| Formula | Symmetry | Functional | Remark | Result |
|---|---|---|---|---|
| Hf2S4Se2Ta | P-1, No. 2 | HSE12s | - | density of states within about 0.4 eV of the Fermi level 0.239 states/eV per atom |
| Co5Fe2Pt | R3m, No. 160 | BEEF-vdW | - | density of states within about 0.4 eV of the Fermi level 1.081 states/eV per atom; spin polarisation near the Fermi level -63.04 %; largest spin moment on one atom 2.544 μB |
| C4Si3Ta | P3m1, No. 156 | r²SCAN | doubtful: the average over energy may be far from the value at the Fermi level itself, and can even change the other way | density of states within about 0.4 eV of the Fermi level 0.239 states/eV per atom |
| Hf2PtV3 | R-3m, No. 166 | HSE | - | density of states within about 0.4 eV of the Fermi level 0.576 states/eV per atom |